| compound | case | method | remark | molecular adsorption energy (negative if bound) [eV] |
|---|---|---|---|---|
| ZnO(0001) (wurtzite, hydroxylated, bridging OH 5.6/nm²) | MoO2Cl2 adsorbed on a full inhibitor layer of (dimethylamino)trimethylsilane (bound by SiMe3(NMe2) + H* → SiC3H9* + C2H7N; 2.8 per nm²), 1.44 nm² cell | rev-vdW-DF2//r2SCAN+rVV10 | not checked against measurements; the polar slab has an unscreened field | -0.24 |
| β-Si3N4(0001) with 6.0 OH and 6.0 NH per nm², carrying the product of O-H* + Mo(PhEt)2 → O-Mo(PhEt)(PhEt·H)* | H2 adsorbed, 1.50 nm² cell | rev-vdW-DF2//r2SCAN+rVV10 | not checked against measurements; the reference surface relaxed to a lower form; the slab has a lower form | -0.08 |
| Si(100)-(2×1), with one H on each dimer atom | H2O adsorbed on a full inhibitor layer of butylphosphonic acid (bound by BuPO3H2 + H* → PC4H10O3* + H2; 5.1 per nm²), 1.18 nm² cell | optB88-vdW//r2SCAN+rVV10 | r2SCAN+rVV10 missed its lab check on layers' densities and losses | -0.42 |
| clean Ir(111) | bis(cyclopentadienyl)ruthenium adsorbed, 1.02 nm² cell | optB88-vdW//r2SCAN+rVV10 | not checked against measurements; crowded by its periodic images; the adsorbed molecule has a nearly broken bond | -2.00 |
| a-SiO2 with 4.1 F/nm² | bis(ethylbenzene)molybdenum adsorbed, 1.45 nm² cell | r2SCAN+rVV10 | not checked against measurements; a structure isn't fully relaxed; one patch of a glass that a learned potential made; the slab has a lower form | -0.75 |
| clean W(110) | SiH2I2 adsorbed on a full inhibitor layer of aniline (bound by aniline → C6H6N* + ½ H2; 2.7 per nm²), less one molecule per cell,, 1.48 nm² cell | optB88-vdW//r2SCAN+rVV10 | not checked against measurements | -3.39 |
| bare TiN(100) surface | (cyclopentadienyl)tris(dimethylamido)zirconium adsorbed on a full inhibitor layer of butanethiol (bound by BuSH → C4H9S* + ½ H2; 5.6 per nm²), 1.78 nm² cell | r2SCAN+rVV10 | not checked against measurements; the reference layer relaxed to a lower form | -0.55 |
| clean Pt(111) | MoCl5 adsorbed on a full inhibitor layer of butanal (bound by butanal → C4H7O* + ½ H2; 5.4 per nm²), 1.67 nm² cell | r2SCAN+rVV10 | not checked against measurements; the adsorbed precursor is ionized, so this holds only at about one per cell; the reference layer relaxed to a lower form | -0.94 |
| OH-terminated amorphous HfO2 (6.7 OH nm⁻²) | (cyclopentadienyl)trimethoxohafnium adsorbed on a full inhibitor layer of butanethiol (bound by BuSH + OH* → C4H9S* + H2O; 3.3 per nm²), 1.19 nm² cell | optB88-vdW//r2SCAN+rVV10 | not checked against measurements; one patch of a glass that a learned potential made | -0.96 |
| model Ru native oxide: disordered RuO2 overlayer on Ru(0001), 3.8 OH per nm² | bis(ethylcyclopentadienyl)ruthenium adsorbed on a full inhibitor layer of acetic acid (bound by AcOH + OH* → C2H3O2* + H2O; 3.8 per nm²), less one molecule per cell,, 1.57 nm² cell | r2SCAN+rVV10 | not checked against measurements; a better pose may have been missed; one patch of a glass that a learned potential made; the reference layer relaxed to a lower form | -0.99 |
| pristine tetragonal W2N(001) adopting the β-Mo2N structure | tetrakis(dimethylamido)hafnium adsorbed, 1.46 nm² cell | RPBE//r2SCAN+rVV10 | not checked against measurements; its electronic state is in doubt; the slab has a lower form | -0.58 |
| clean Ru(0001) | bis(ethylcyclopentadienyl)ruthenium adsorbed on a full inhibitor layer of 1-octanethiol (bound by OctSH → C8H17S* + ½ H2; 5.7 per nm²), 1.57 nm² cell | r2SCAN+rVV10 | not checked against measurements | -0.45 |
| clean Cu(111) | (1-ethyl-1,4-cyclohexadiene)(ethylbenzene)ruthenium adsorbed on a full inhibitor layer of aniline (bound by aniline → C6H6N* + ½ H2; 5.4 per nm²), less one molecule per cell,, 1.48 nm² cell | rev-vdW-DF2//r2SCAN+rVV10 | not checked against measurements | -0.61 |
| OH-covered wurtzite CoO(0001) (5.7 bridging OH/nm²) as a model for the native oxide on Co | MoCl5 adsorbed on a full inhibitor layer of 3-hexyne (bound by hexyne + H* → C6H11*; 2.8 per nm²), less one molecule per cell,, 1.40 nm² cell | optB88-vdW//r2SCAN+rVV10 | not checked against measurements; includes a rearrangement of the surface; this method nearly closes the oxide's gap | -2.81 |
| clean Mo(110) | MoF6 adsorbed on a full inhibitor layer of butanethiol (bound by BuSH → C4H9S* + ½ H2; 5.9 per nm²), less one molecule per cell,, 1.54 nm² cell | rev-vdW-DF2//r2SCAN+rVV10 | not checked against measurements | -1.76 |
| clean Co(0001) | MoO2Cl2 adsorbed on a full inhibitor layer of butylphosphonic acid (bound by BuPO3H2 → PC4H10O3* + ½ H2; 5.4 per nm²), less one molecule per cell,, 1.47 nm² cell | rev-vdW-DF2//r2SCAN+rVV10 | not checked against measurements; it binds more strongly between the inhibitors | -0.67 |